formula & functional & shortest adsorbate-to-substrate C–Ru bond distance [Å] & shortest adsorbate-to-substrate O–Ru bond distance [Å] & maximum C-C bond length within the adsorbate [Å] & intra-adsorbate C–O bond length [Å] \\
\hline
adsorbed CH$_2$C(CH$_2$)CHO on Ru(10$\bar{1}$1) & rev-vdW-DF2 & 2.10 & 2.15 & 1.48 & 1.39 \\